Computed values

PBEsol ΔSCF on r²SCAN geometries run on cuprous oxide (Pn-3m, #224), oxygen divacancy (V_O–V_O), charge 0, atom: Cu with 1 O at 1.96 Å and 3 Cu at 2.45 to 2.46 Å, 1.5 Å from the defect (remark: such values missed their lab check, which had only other elements; less sure, as charge may have moved towards the hole) finished: Cu 2p XPS chemical shift relative to the defect-free host = -0.11 eV